DFT results

protonolysis reaction ScCl₃(g) + HCOOH(g) → Sc(HCOO)Cl₂(g) + HCl(g) | PW6B95-D3(BJ)//ωB97X-D3(BJ) (remark: the same calculation in ωB97M-V missed its lab check on activation energies; the saddle lies below the separated products) | enthalpy barrier at 298 K with respect to the free reactants on the singlet potential energy surface: -64.8 kJ/mol
4H-SiC [P6₃mc], substitutional gallium impurity at the silicon site adjacent to a carbon-site vacancy, hexagonal (h) Si site and quasicubic (k) C site, spin moment 1 μB (q = 0) and 0 μB (q = -1), metastable at q = 0 | HISS + one-dimensional multiphonon theory with HSE06 coupling (remark: a lower electronic state was found; such values missed their lab check badly, and real capture can be far faster) | direct multiphonon-emission cross section for conduction-band electron capture at 300 K, q = 0: 3.2e-16 cm²
amorphous HfOF₂, reaction HfCl2* + 2 F* → Hf vacancy + HfF2Cl2(g) at a top Hf atom (originally bonded to 6 F), lateral cell area of 1.39 nm² | RPBE//r2SCAN+rVV10 (remark: not checked against measurements; one site of one small amorphous model) | desorption energy of the volatile etch product: 0.21 eV
gas-phase reaction InCl2(SH) → InCl2 + SH | CCSD(T)//PBE0-D3(BJ) (remark: not checked against measurements) | bond-breaking enthalpy at 298 K: 290.7 kJ/mol
amorphous SiO2 with 4.1 OH per nm², reaction O-[C5H15N2Si]* + MoO2Cl2 → O-MoOCl2(O[C5H15N2Si])* at a full inhibitor layer of tris(dimethylamino)(methyl)silane (bound by SiMe(NMe2)3 + H* → SiC5H15N2* + C2H7N; 1.4 per nm²), less one molecule per cell,, 1.45 nm² cell, gas at 10 Pa | transition-state theory on rev-vdW-DF2//r2SCAN+rVV10 (remark: not checked against measurements; one patch of a glass that a learned potential made; the slab has a lower form; with estimated vibrations) | log10(k/s⁻¹) from the adsorbed state at 400 °C: -3.3
isolated neutral He–Sc atom pair, lowest electronic state found, head-on collision, vs. center-of-mass energy | scalar-relativistic CCSD(T) (remark: not checked against measurements) | turning-point distance for a collision energy of 1000 eV: 0.2065 Å | turning-point distance for a collision energy of 3000 eV: 0.1055 Å
amorphous InGaZnO4, reaction Ga-O + HF → Ga-F + H-O of one molecule with one Ga-O bond, at one 1.89 Å bond picked for a low product, with the attacked Ga bonded to 5 O, and the leaving O to 2 Ga and 1 Zn at angles of 96° and 149° to the bond | rev-vdW-DF2 on r2SCAN+rVV10 geometries (remark: the same calculation in r2SCAN+rVV10 missed its lab check on reaction energies; a learned potential made the glass; other bonds change too; the search is unsure in glasses with a metal; the molecule falls apart with no barrier; the attacked bond doesn't fully break) | net reaction energy E_rxn (reference: molecule in vacuum and empty glass matrix, negative values favorable): -1.05 eV
c-In₂O₃, substitutional gallium impurity at the indium site adjacent to a substitutional nitrogen impurity at the oxygen site, charge -1, C1 symmetry, atom: the defect's N, with 1 Ga and 3 In as neighbours | r²SCAN | Einstein wavenumber ν̃_E in the stiffest direction with the remaining atoms held fixed: 657 cm⁻¹ | Einstein wavenumber along the intermediate principal axis (all other atoms fixed): 527 cm⁻¹ | Einstein-oscillator wavenumber ν̃_E for one atom vibrating along its axis of smallest force constant in an otherwise rigid lattice: 504 cm⁻¹
β-Si₃N₄(0001) with respective NH₂ and NH surface densities of 6.0 and 6.0 nm⁻², reaction N-SiH2Cl* + NH2 → N-SiHCl* + NH3 (hydrogen abstraction by a radical; following N-H* + SiH2Cl2 → N-SiH2Cl* + HCl; the grafted Si is bonded to one NH of the surface), periodic cell with a 1.50 nm² cross section | rev-vdW-DF2//r2SCAN+rVV10 (remark: not checked against measurements) | energy of reaction ΔEr (reactants and products both separated): -0.97 eV | relative energy of the adsorbed product state before desorption (separated reactants = 0): -1.18 eV | energy required to desorb the gaseous product: 0.22 eV
In-Ga-Zn oxide (amorphous, 5:1:3 metal atomic ratio), O atom (bonded to 3 In and 1 Zn at 2.00 to 2.18 Å), defect-free, melt-quenched sample 2 | LAK on r2SCAN geometries (remark: such values missed their lab check; a learned potential made the glass) | C_Q(¹⁷O): 2.13 MHz
a-Ta₂O₅ with an OH site density of 4.7 sites/nm², HfCl4 adsorbed on a full inhibitor layer of trimethoxy(propyl)silane (bound by Si(nPr)(OMe)3 + H* → SiC5H13O2* + CH4O; 1.6 per nm²), lateral cell area: 1.27 nm² | optB88-vdW//r2SCAN+rVV10 (remark: not checked against measurements; one patch of a glass that a learned potential made; the slab has a lower form) | E_ads of the molecule (negative = bound): -1.49 eV
bond scission of adsorbed SiCl$_2$SiCl$_3$ that gives SiCl$_3$* and SiCl$_2$* on the Si-terminated (10$\bar{1}$2) surface of TaSi$_2$ | harmonic transition-state theory on RPBE//rev-vdW-DF2 | log10 of the forward rate constant in s⁻¹ at 200 °C: 3.8 | log10 of the forward rate constant in s⁻¹ at 300 °C: 5.3 | log10 of the forward rate constant in s⁻¹ at 400 °C: 6.4 | log₁₀(k_−1/s⁻¹), reverse step, per site with θ = 1 for each reacting adsorbate, T = 300 °C: 2.5
a-HfO₂ with an OH site density of 6.7 sites/nm², tricarbonyl(2,3-dimethylbutadiene)ruthenium adsorbed, 1.19 nm² surface unit cell, gas-phase pressure of 10 Pa | transition-state theory on optB88-vdW//r2SCAN+rVV10 (remark: not checked against measurements; one patch of a glass that a learned potential made) | log10 θeq of the intact molecule at 250 °C, neglecting reactions: -3.8
Al-O bond breaking by H₃PO₄(aq) in Al₂O₃ modeled as an Al(OH)F(H₂O)-OAl(OH)₂(H₂O) cluster, 3 extra explicit H2O, [etchant] = 1 M, incoming ligand coordinates to the metal first | PBE0-D3(BJ)/SMD//B3LYP-D4 (remark: this method missed its lab check; the metal has fewer neighbors than in many solids, so may react far more easily than its film; the metal may hold too few waters; ωB97M-V's barriers on metals are below measured ones; forms with a further bridge, which can be much lower, were left out) | ΔG‡(25 °C, largest rise from reactants or any earlier minimum): 43.8 kJ/mol | log10 k (Eyring, per bond, k in s⁻¹, 25 °C, 1 M etchant): 5.1
entrance complex for the WCl₅ + SiCl₄ abstraction channel of the gas-phase WCl₆ + SiCl₃ reaction, spin multiplicity 2 | ωB97X-D3(BJ) | length of the W–Cl bond that is cleaved in the reaction: 2.27 Å | Mayer bond order of the W–Cl bond broken in the reaction: 1.15 | Si-Cl bond distance (bond that forms during the reaction): 3.82 Å | MBO(Si–Cl) for the bond formed during the reaction: 0.00
amorphous In-Zn oxide (In:Zn = 1:1), Zn atom (bonded to 3 O and 1 H; to 4 O without the defect; 1.89 Å from the defect) at an O vacancy holding one H (charge +1; as H on metal; the missing O was bonded to 2 In and 1 Zn; nearest metals Zn at 1.9 Å, In at 1.9 Å, In at 2.1 Å, Zn at 3.4 Å and Zn at 3.5 Å) | HSE06 on r2SCAN geometries (remark: such values missed their lab check; a learned potential made the glass) | nuclear quadrupole coupling constant C_Q of ⁶⁷Zn: 35.8 MHz